Crystal; Space group; System; Functional; Remark; Substitutional energy [eV]
T′-La2CuO4; I4/mmm; Se substituting for O (4-fold site), 1 in 20; r²SCAN; -; 5.67
MnP-type platinum monosilicide; -; Al incorporated on the Pt sublattice (AlPt), 1 in 16; MACE-MPA-0 (machine-learned potential); -; 1.80
Pt2Al3; P-3m1, trigonal; Zr incorporated on the Pt sublattice (ZrPt), 1 in 18; AM05; doubtful: it includes the strain energy of another functional's geometry; 4.44
Pt5Al3; Pbam, orthorhombic; Au incorporated on the Pt sublattice (AuPt) (next to 5 Al and 7 Pt), 1 in 20; r²SCAN; -; 1.15
TiCuSn4; P4/mcc; W substituting for Ti, 1 in 4; r²SCAN; -; 1.03
Hf4FeGa; P4/mcc, tetragonal; Sn incorporated on the Ga sublattice (SnGa), 1 in 4; GGA-PBEsol; -; 0.14
PtPdGe4; R-3m, rhombohedral; Au incorporated on the Pt sublattice (AuPt), 1 in 4; r²SCAN; -; 1.46
Ir4PtAl5; P4/mmm, tetragonal; Ge incorporated on the Al sublattice (GeAl) (next to 8 Ir), 1 in 20; GGA-PBEsol; -; 1.98